Relaxed structures from a DFT study of these cases:
- a Si dangling bond (backed by three N) with added NH2 near the interface of Si3N4 on the polar faces of Al0.25Ga0.75N
- a Si dangling bond (backed by three N) near the interface of Si3N4 on the polar faces of Al0.25Ga0.75N

They can include metastable forms and reference structures, such as a clean host or a free molecule. Learned potentials proposed many of the starting structures, and made any amorphous part.

A periodic cell (Al20Ga55H22N147Si50), relaxed in r2SCAN:
294
Lattice="11.4786 0 0 -0.4415 11.4701 0 -0.3003 -0.2072 23.7841" pbc="T T T"
H 7.437 10.345 0.006
N 10.194 1.207 0.468
N 0.031 6.636 0.527
N 6.979 1.995 0.749
N 9.149 4.419 0.668
N 6.058 5.071 0.691
N 3.821 2.721 0.818
N 0.736 3.53 0.833
N 2.118 8.909 0.842
N 10.563 9.694 0.826
N 4.284 11.082 0.766
N 1.633 0.424 0.938
N 3.104 5.83 0.896
N 8.303 7.391 0.915
N 5.253 8.081 0.881
N 7.486 10.44 1.007
Ga 8.726 2.51 1.238
Ga 10.132 7.87 1.332
Al 9.259 10.978 1.342
Ga 6.536 0.284 1.399
Al 0.403 1.687 1.355
Ga 5.68 3.218 1.366
Ga 2.581 4.128 1.439
Ga 10.934 4.884 1.39
Ga 7.804 5.598 1.415
Al 4.766 6.373 1.413
Ga 1.787 7.062 1.365
Al 0.845 10.195 1.419
Ga 3.351 0.9 1.453
Ga 6.925 8.632 1.523
Ga 3.939 9.283 1.477
N 8.784 2.524 3.239
N 9.234 10.954 3.246
N 6.523 0.216 3.348
N 0.356 1.765 3.266
N 5.659 3.335 3.325
N 10.955 4.856 3.3
N 7.81 5.559 3.342
N 10.104 7.852 3.289
N 0.857 10.089 3.326
N 3.486 0.97 3.385
N 2.57 4.073 3.384
N 4.809 6.33 3.364
N 1.733 7.12 3.361
N 3.882 9.343 3.426
N 6.96 8.633 3.454
Ga 1.68 0.455 3.924
Ga 10.095 1.258 3.943
Ga 6.987 2.022 3.915
Ga 9.187 4.302 3.936
Al 3.042 5.841 3.922
Ga 10.547 9.657 3.934
Ga 3.9 2.773 3.973
Ga 0.801 3.532 3.954
Al 6.074 5.072 3.957
Ga -0.034 6.618 3.985
Ga 8.325 7.357 3.963
Al 5.213 8.092 3.975
Al 2.137 8.868 3.991
Ga 7.453 10.443 3.962
Ga 4.341 11.149 4.024
N 6.104 5.049 5.846
N 2.993 5.851 5.847
N 1.691 0.469 5.893
N 10.095 1.239 5.893
N 6.982 1.967 5.888
N 3.893 2.762 5.917
N 0.773 3.553 5.911
N 9.247 4.308 5.888
N -0.033 6.565 5.936
N 8.335 7.364 5.904
N 5.189 8.136 5.873
N 2.158 8.858 5.896
N 10.534 9.658 5.884
N 7.419 10.468 5.917
N 4.368 11.141 5.98
Al 6.544 0.222 6.526
Ga 8.755 2.509 6.504
Ga 5.666 3.269 6.526
Ga 2.567 4.061 6.518
Al 10.978 4.809 6.514
Ga 7.869 5.566 6.489
Ga 4.773 6.332 6.504
Al 1.718 7.102 6.49
Ga 10.109 7.878 6.528
Ga 6.971 8.65 6.488
Al 3.893 9.371 6.51
Ga 0.83 10.151 6.549
Ga 9.207 10.924 6.538
Ga 3.454 0.974 6.556
Ga 0.383 1.748 6.556
N 6.535 0.222 8.431
N 8.754 2.508 8.448
N 10.99 4.795 8.412
N 7.824 5.558 8.427
N 1.725 7.1 8.381
N 6.943 8.63 8.439
N 3.922 9.333 8.405
N 3.421 1.008 8.522
N 0.417 1.706 8.527
N 5.629 3.29 8.486
N 2.61 4.012 8.481
N 4.826 6.321 8.469
N 10.105 7.914 8.472
N 0.846 10.197 8.524
N 9.211 10.919 8.491
Ga 9.197 4.317 9.023
Al 6.104 5.039 9.046
Ga -0.04 6.607 9.024
Ga 8.311 7.365 9.01
Al 5.221 8.095 9.025
Ga 10.086 1.241 9.104
Ga 6.978 2.004 9.087
Al 3.897 2.763 9.101
Ga 0.842 3.523 9.13
Ga 3.022 5.819 9.088
Ga 2.155 8.861 9.109
Ga 7.426 10.411 9.076
Ga 4.307 11.138 9.058
Al 1.718 0.459 9.168
Ga 10.559 9.696 9.186
N 9.194 4.315 10.948
N 6.127 5.005 10.942
N -0.016 6.644 10.949
N 8.341 7.384 10.922
N 5.21 8.09 10.916
N 10.068 1.298 11.05
N 3.902 2.769 11.003
N 2.967 5.843 11.039
N 7.429 10.411 11.041
N 4.261 11.05 11.001
N 1.688 0.457 11.097
N 7.037 1.984 11.06
N 0.82 3.499 11.131
N 2.181 8.806 11.08
N 10.559 9.756 11.208
Ga 10.967 4.868 11.522
Ga 6.464 0.169 11.581
Al 8.785 2.58 11.573
Ga 5.669 3.235 11.631
Ga 7.86 5.622 11.578
Ga 4.784 6.276 11.562
Ga 10.098 7.902 11.6
Ga 6.981 8.598 11.566
Al 3.928 9.269 11.609
Ga 3.478 0.972 11.707
Al 0.351 1.711 11.653
Al 1.671 7.071 11.677
Ga 9.13 11.027 11.747
Ga 2.605 4.062 11.789
Ga 0.945 10.116 11.866
H 0.225 1.523 13.232
H 3.737 1.131 13.287
N 6.091 0.007 13.413
N 8.939 2.943 13.381
N 10.793 5.197 13.451
N 8.074 5.768 13.496
N 5.009 6.111 13.462
N 9.993 7.814 13.495
N 6.977 8.281 13.457
N 1.397 7.142 13.553
N 4.058 8.689 13.566
N 5.574 3.146 13.729
N 2.953 4.283 13.665
N 9.018 -0.004 13.797
N 1.579 9.817 13.819
H 6.548 3.394 13.944
H -0.014 4.532 13.867
Si 9.147 4.562 13.931
Si 8.394 7.411 14.004
H 4.255 9.624 13.96
Si -0.213 6.836 14.114
Si 5.486 7.617 14.058
Si 4.555 4.661 14.225
H 0.457 2.658 14.293
Si 2.389 8.328 14.328
H 9.316 10.967 14.345
Si 5.597 1.342 14.436
Si 6.952 11.183 14.476
Si 8.834 1.719 14.559
N 0.559 3.39 15.01
N 7.255 1.382 15.139
Si 2.18 3.907 15.132
Si 0.892 10.59 15.105
N 1.518 0.794 15.362
N 10.664 10.637 15.527
N 9.203 4.315 15.6
N 3.372 2.73 15.702
N 8.464 7.85 15.714
N 4.65 0.453 15.757
N 10.093 1.831 15.762
N 5.684 7.649 15.774
N 6.582 10.174 15.779
N -0.383 6.782 15.868
Si 10.618 3.452 16.022
N 4.705 4.838 15.962
N 2.813 8.024 16.025
Si -0.105 0.799 16.122
Si 3.017 1.168 16.125
H 9.044 5.109 16.206
N 1.965 5.251 16.27
Si 7.034 8.588 16.286
Si 9.803 7.571 16.746
N 1.277 10.008 16.748
Si 4.535 3.341 16.837
Si 4.375 7.889 16.799
Si 5.253 10.85 16.76
H 6.423 2.058 16.923
Si 0.506 5.744 17.002
Si 3.454 5.397 17.111
Si -0.373 10.187 17.144
Si 2.508 9.149 17.443
N 4.24 9.568 17.393
N 11.074 4.199 17.467
N 5.694 2.357 17.577
H 6.812 6.037 17.675
N 2.571 1.32 17.771
N 10.289 8.909 17.79
N -0.155 0.304 17.856
N 9.396 6.424 17.944
N 6.825 0.116 18.023
N 4.066 6.688 18.034
N 7.098 8.784 18.001
H 1.973 0.599 18.145
N 3.482 3.973 18.056
N 0.604 6.739 18.438
H 8.751 2.131 18.483
Si 7.92 5.979 18.639
Si 7.366 10.378 18.718
Si 2.674 2.697 18.774
Si 10.062 3.878 18.901
Si 5.893 1.271 19.003
N 9.641 2.198 18.973
N 8.361 4.421 19.197
Si 10.572 6.493 19.223
N 2.103 8.836 19.193
Si 10.358 0.679 19.27
N 8.969 10.668 19.369
Si 6.512 8.152 19.544
Si 10.099 9.282 19.486
N 4.981 -0.126 19.848
N 1.336 3.004 19.842
Si 1.615 7.24 19.78
N 3.881 2.215 19.888
N 5.468 4.787 19.911
N 10.941 4.958 19.928
Si 4.33 6.24 19.896
N 2.551 5.826 20.144
N 7.473 6.867 20.09
N 4.904 7.985 20.088
N 6.448 2.409 20.248
N 9.894 7.755 20.163
N 6.638 9.787 20.172
Si 7.1 4.017 20.265
N 2.123 0.294 20.361
Si 1.685 10.036 20.428
Si 1.138 4.638 20.473
N -0.053 9.875 20.456
Si 3.756 0.699 20.629
Si 4.927 3.291 20.572
Si 4.741 9.703 20.597
Si 1.113 1.578 20.911
N 10.972 0.929 20.999
H -0.409 10.694 20.966
Si 8.692 7.349 21.304
N 0.703 7.353 21.406
H 0.161 8.216 21.368
N 3.114 9.84 21.541
Si 7.353 10.1 21.716
N 8.356 0.279 22.022
N 7.285 4.392 22.011
N 4.798 6.171 22.086
N 4.48 3.567 22.212
N 0.764 4.814 22.184
N 9.532 6.02 22.2
N 8.211 8.735 22.157
N 4.038 0.917 22.308
N 5.505 10.039 22.308
H 7.553 0.806 22.389
Si 9.8 1.264 22.384
N 1.639 2.272 22.401
N 10.068 3.04 22.367
H 5.189 7.068 22.36
Si -0.169 6.233 22.498
H 3.889 6.134 22.565
Si 8.913 4.416 22.685
Si 5.667 4.738 22.735
Si 3.927 10.821 22.823
Si 3.387 2.388 22.892
Si 0.344 3.344 22.898
H 5.431 9.176 22.881
H 1.891 8.674 23.605
H 10.225 9.473 23.586
H 7.945 7.341 23.691

A periodic cell (Al20Ga55H22N147Si50), relaxed in HSE06:
294
Lattice="11.4786 0 0 -0.4415 11.4701 0 -0.3003 -0.2072 23.7841" pbc="T T T"
H 5.316 7.971 0.001
H 7.319 10.268 0.025
N 10.2 1.202 0.471
N 0.044 6.63 0.532
N 9.171 4.41 0.678
N 6.995 1.967 0.802
N 3.831 2.707 0.832
N 0.753 3.524 0.833
N 6.091 4.99 0.797
N 10.565 9.678 0.831
N 4.306 11.073 0.766
N 8.303 7.368 0.932
N 2.126 8.9 0.855
N 1.637 0.412 0.959
N 3.114 5.809 0.959
N 5.248 8.059 1.02
N 7.48 10.409 1.01
Ga 8.744 2.494 1.244
Ga 10.14 7.854 1.337
Al 9.255 10.968 1.322
Ga 6.544 0.259 1.418
Ga 3.364 0.887 1.437
Al 0.408 1.678 1.355
Ga 5.689 3.169 1.414
Ga 10.952 4.871 1.393
Ga 1.795 7.048 1.379
Al 0.839 10.186 1.429
Ga 2.586 4.096 1.456
Ga 7.831 5.567 1.455
Al 4.778 6.268 1.481
Ga 3.901 9.336 1.516
Ga 6.996 8.63 1.582
N 9.23 10.936 3.24
N 0.36 1.755 3.272
N 8.794 2.512 3.254
N 10.965 4.844 3.307
N 10.105 7.837 3.298
N 0.861 10.072 3.335
N 6.53 0.196 3.37
N 3.495 0.951 3.384
N 5.663 3.309 3.369
N 2.577 4.052 3.404
N 7.827 5.542 3.377
N 4.825 6.314 3.401
N 1.736 7.108 3.375
N 3.894 9.324 3.442
N 6.96 8.611 3.485
Ga 1.688 0.444 3.917
Ga 10.101 1.24 3.942
Ga 7.001 2.003 3.931
Al 3.042 5.823 3.931
Ga 10.547 9.644 3.935
Ga 3.902 2.75 3.993
Ga 0.805 3.518 3.964
Ga 9.205 4.282 3.954
Al 6.09 5.045 3.986
Ga -0.031 6.604 3.994
Ga 8.337 7.335 3.991
Al 5.216 8.074 4.02
Al 2.139 8.851 4.006
Ga 7.458 10.434 3.981
Ga 4.347 11.142 4.042
N 1.695 0.457 5.892
N 10.099 1.224 5.895
N 6.99 1.952 5.904
N 3.894 2.746 5.934
N 0.775 3.54 5.919
N 9.254 4.294 5.904
N 6.11 5.035 5.87
N 2.997 5.838 5.856
N -0.031 6.554 5.944
N 8.339 7.353 5.925
N 5.193 8.124 5.901
N 2.162 8.848 5.906
N 10.535 9.647 5.886
N 7.425 10.454 5.931
N 4.37 11.128 5.992
Al 6.549 0.209 6.538
Ga 8.763 2.494 6.514
Ga 5.669 3.251 6.535
Ga 2.568 4.046 6.525
Al 10.984 4.797 6.524
Ga 7.876 5.551 6.503
Ga 4.775 6.315 6.517
Al 1.721 7.089 6.495
Ga 10.116 7.869 6.538
Ga 6.977 8.64 6.507
Al 3.895 9.361 6.525
Ga 0.831 10.143 6.55
Ga 9.213 10.914 6.547
Ga 3.453 0.96 6.566
Ga 0.386 1.734 6.557
N 6.537 0.213 8.441
N 10.992 4.786 8.42
N 7.828 5.548 8.438
N 1.726 7.091 8.384
N 3.922 9.325 8.415
N 3.422 0.997 8.527
N 0.417 1.697 8.527
N 8.758 2.498 8.456
N 5.631 3.279 8.493
N 2.61 4.003 8.485
N 4.827 6.311 8.477
N 10.107 7.907 8.479
N 6.946 8.622 8.451
N 0.846 10.188 8.522
N 9.212 10.911 8.498
Ga 9.2 4.306 9.03
Ga -0.039 6.598 9.026
Ga 8.314 7.355 9.016
Al 5.223 8.086 9.027
Ga 10.088 1.232 9.109
Ga 6.982 1.995 9.093
Al 3.897 2.754 9.102
Ga 0.843 3.512 9.13
Al 6.106 5.028 9.051
Ga 3.021 5.811 9.089
Ga 2.154 8.854 9.108
Ga 7.427 10.405 9.085
Ga 4.31 11.13 9.064
Al 1.717 0.45 9.167
Ga 10.56 9.69 9.191
N 6.127 4.997 10.944
N -0.02 6.638 10.949
N 8.341 7.378 10.924
N 5.21 8.082 10.915
N 3.901 2.762 11.001
N 9.195 4.31 10.953
N 2.963 5.839 11.036
N 7.429 10.409 11.049
N 4.263 11.044 11.004
N 1.686 0.45 11.09
N 10.067 1.293 11.052
N 7.038 1.978 11.063
N 0.817 3.494 11.127
N 2.176 8.804 11.076
N 10.556 9.752 11.21
Ga 10.967 4.862 11.526
Ga 6.463 0.165 11.589
Al 0.352 1.706 11.645
Al 8.786 2.577 11.577
Ga 5.668 3.226 11.625
Ga 7.859 5.616 11.579
Ga 4.781 6.268 11.553
Ga 10.096 7.897 11.6
Ga 6.982 8.592 11.561
Al 3.924 9.262 11.597
Ga 3.475 0.964 11.703
Al 1.667 7.069 11.673
Ga 2.602 4.055 11.776
Ga 9.13 11.025 11.752
Ga 0.94 10.115 11.863
H 0.234 1.504 13.224
H 3.712 1.123 13.287
N 6.092 0.027 13.421
N 8.943 2.946 13.382
N 6.974 8.273 13.448
N 10.794 5.199 13.453
N 8.074 5.765 13.494
N 5.004 6.101 13.451
N 1.384 7.157 13.544
N 9.984 7.811 13.492
N 4.051 8.687 13.549
N 5.567 3.139 13.728
N 2.944 4.276 13.652
N 9.017 0.008 13.806
N 1.567 9.835 13.809
H 6.536 3.395 13.944
H -0.022 4.533 13.877
Si 9.15 4.565 13.927
H 4.259 9.619 13.939
Si 8.389 7.407 14.002
Si 5.483 7.611 14.034
Si -0.222 6.84 14.111
Si 4.543 4.649 14.208
H 0.441 2.645 14.302
Si 2.375 8.35 14.305
Si 5.604 1.357 14.449
H 9.313 10.985 14.359
Si 6.951 11.201 14.483
Si 8.839 1.729 14.566
N 0.548 3.385 15.005
N 7.258 1.395 15.146
Si 2.166 3.903 15.115
Si 0.894 10.608 15.105
N 1.525 0.809 15.375
N 10.671 10.657 15.529
N 9.2 4.318 15.595
N 3.364 2.747 15.702
N 5.685 7.66 15.746
N 8.459 7.857 15.707
N 4.658 0.482 15.767
N 10.096 1.84 15.767
N 6.581 10.188 15.779
N 4.692 4.839 15.939
N -0.396 6.792 15.864
Si 10.612 3.461 16.024
N 2.799 8.055 15.995
Si -0.098 0.814 16.132
Si 3.021 1.186 16.139
H 9.038 5.109 16.201
N 1.931 5.258 16.235
Si 7.031 8.6 16.274
Si 9.799 7.588 16.744
Si 4.364 7.94 16.729
N 1.28 10.028 16.743
Si 4.524 3.352 16.838
Si 5.265 10.877 16.77
H 6.407 2.071 16.925
Si 3.423 5.398 17.033
Si 0.482 5.754 16.999
Si -0.369 10.206 17.147
Si 2.505 9.167 17.438
N 4.238 9.583 17.366
N 11.061 4.22 17.465
N 5.681 2.374 17.58
H 6.807 6.066 17.699
N 2.586 1.364 17.784
N 10.297 8.92 17.785
N -0.145 0.321 17.857
N 9.397 6.439 17.943
N 4.035 6.708 17.924
N 6.84 0.136 18.024
N 3.477 4.018 18.049
N 7.093 8.79 17.987
H 2.028 0.628 18.187
N 0.603 6.748 18.434
H 8.74 2.151 18.529
Si 7.928 6.002 18.653
Si 7.37 10.381 18.719
Si 2.67 2.738 18.791
Si 10.058 3.899 18.904
Si 5.9 1.294 19.007
N 9.649 2.219 18.974
N 8.353 4.442 19.208
Si 10.568 6.521 19.224
N 2.104 8.85 19.174
Si 10.365 0.695 19.272
N 8.977 10.684 19.348
Si 6.508 8.149 19.532
Si 10.106 9.307 19.483
Si 4.271 6.27 19.623
N 4.976 -0.055 19.799
N 1.301 3.036 19.825
Si 1.602 7.271 19.779
N 10.93 4.986 19.93
N 3.818 2.299 19.968
N 5.418 4.889 19.969
N 2.568 5.871 20.125
N 7.49 6.882 20.099
N 4.897 7.939 20.062
N 6.403 2.488 20.233
N 9.896 7.783 20.166
N 6.641 9.768 20.155
Si 7.089 4.07 20.29
N 2.136 0.324 20.353
N -0.027 9.895 20.434
Si 1.717 10.067 20.415
Si 1.121 4.662 20.464
Si 3.768 0.737 20.647
Si 4.895 3.369 20.61
Si 4.785 9.757 20.631
Si 1.126 1.603 20.904
N 10.986 0.942 20.996
H -0.384 10.707 20.951
Si 8.694 7.389 21.318
H 0.153 8.225 21.346
N 0.696 7.364 21.395
N 3.141 9.884 21.503
H 5.665 6.865 21.747
Si 7.258 10.103 21.759
N 8.37 0.285 22.015
N 7.317 4.375 22.037
N 0.772 4.831 22.178
N 9.541 6.039 22.211
N 8.196 8.755 22.169
N 5.529 10.155 22.236
H 7.565 0.832 22.335
N 4.057 0.93 22.326
N 4.506 3.625 22.269
H 4.21 6.379 22.338
Si 9.807 1.26 22.375
N 1.661 2.296 22.394
N 10.095 3.042 22.38
Si -0.17 6.241 22.492
N 5.215 6.339 22.479
Si 8.942 4.419 22.69
Si 5.737 4.74 22.83
Si 4.049 10.819 22.799
Si 3.417 2.401 22.896
Si 0.362 3.351 22.894
H 1.898 8.687 23.62
H 10.219 9.455 23.593
H 7.935 7.322 23.708
